- the aqueous cleavage of the Si-O bond of Si(OSiH3)2F-OSiH3 (a cluster model of SiO2) by H3PO4 with H3O⁺, 3 further explicit waters, etchant at 1 mol/L, its parts already together, associative path: r2SCAN-D4/SMD//B3LYP-D4 (remark: this method missed its lab check) largest free energy barrier at 25 °C measured from the reactants or any preceding minimum 60.5 kJ mol⁻¹, log10 of the pseudo-first-order Eyring rate constant per bond in s⁻¹ at 25 °C and 1 mol/L preassociated etchant 2.2